First-principles data

r2SCAN gives CuInHfS3 (Cmcm) a ρ_calc of 5.98 g cm⁻³, an energy relative to the most stable decomposition products of 41 meV/atom and a cohesive energy (E_coh) of 4.68 eV per atom.
r2SCAN gives V4P3S (P63/mmc) a ρ_calc of 4.82 g cm⁻³, an energy relative to the most stable decomposition products of 43 meV/atom, a cohesive energy (E_coh) of 4.95 eV per atom and a DOS at the Fermi level of 0.30 per eV per atom.
HSE06 predicts that Hg35CdO35(O3) (P1) has a ρ_calc of 9.54 g cm⁻³.
r2SCAN gives La16Ti15ReGe16 (I-42m) a ρ_calc of 6.29 g cm⁻³, an energy relative to the most stable decomposition products of 41 meV/atom, a cohesive energy (E_coh) of 4.94 eV per atom and a DOS at the Fermi level of 0.29 per eV per atom.